NiCl₂* + H* → NiCl* + HCl* over the Ni-terminated δ-Ni₂Si (100) surface (cell axes b < a < c)
functional: RPBE//rev-vdW-DF2
remark: this method puts whole depositions too far uphill
ΔE of reaction with adsorbates at infinite separation: 0.83 eV

otherwise H-saturated Si(001)(2×1) containing SB steps without rebonding, reaction SiH2Cl* + H* → SiH2* + HCl(g) (elimination from an adsorbed fragment; the group's Cl leaves with the other site's H) at two neighbouring atoms of a step's edge (Si-SiH2Cl and Si-H), 4.73 nm² cell
functional: RPBE//r²SCAN+rVV10
remark: not checked against measurements
ΔE_r at the best site identified, products at infinite separation: 1.54 eV

reaction Mo(HN(CH3)2)(N(CH3)2)(NH2)* → Mo(N(CH3)2)(NH2)* + HN(CH3)2* on Mo/N-terminated β-Mo2N(001)
functional: RPBE//rev-vdW-DF2
remark: this method puts whole depositions too far uphill
ΔE of reaction with adsorbates at infinite separation: -0.06 eV

reaction TiCl4* + Si* → TiCl3* + SiCl* on Si-terminated C49-TiSi2(021) (axes a < c < b)
functional: rev-vdW-DF2
remark: this method puts whole depositions too far uphill; the surface itself rearranges
ΔE of reaction with adsorbates at infinite separation: -1.22 eV

the reaction H2O* → OH* + H* on Ir(111) precovered with 5.8 O per nm², 1.03 nm² cell
functional: optB88-vdW//rev-vdW-DF2
remark: not checked against measurements
ΔE of reaction with adsorbates at infinite separation: 0.46 eV

bond scission CH₃CH₂OH(a) → CH₃CH₂O(a) + H(a) on Ru(0001) with an ethylbenzene adlayer of 1.3 molecules/nm², 1.59 nm² cell, PhEt: ethylbenzene
functional: r²SCAN+rVV10//rev-vdW-DF2
remark: not checked against measurements
ΔE of reaction with adsorbates at infinite separation: -0.74 eV

splitting of an adsorbed SiH₂SiH₂ molecule into 2 SiH₂ adspecies on Mo(111)
functional: r²SCAN+rVV10//rev-vdW-DF2
remark: not checked against measurements
ΔE of reaction with adsorbates at infinite separation: -1.62 eV

H-transfer step from adsorbed CHC to the Rh(111) surface, CHC* → C2* + H*
functional: rev-vdW-DF2
remark: not checked against measurements
ΔE of reaction with adsorbates at infinite separation: 0.56 eV